DFT results

formula & space group & method & result \\
\hline
LaMnInS3 & No. 62 & DFT (r2SCAN) & nearest-neighbour Mn–S distance 2.36 Å; nearest-neighbour In–S distance 2.86 Å; nearest-neighbour La–S distance 2.90 Å \\
Mg$_2$Ag$_5$Ga$_5$ & C2/m & DFT (r2SCAN) & magnesium electric field gradient (V$_{zz}$) -0.18 ×10²¹ V/m²; η of the EFG at Mg 0.04; magnitude of the Mg quadrupole coupling constant 0.886 MHz; highest-frequency Mg NQR line 0.266 MHz \\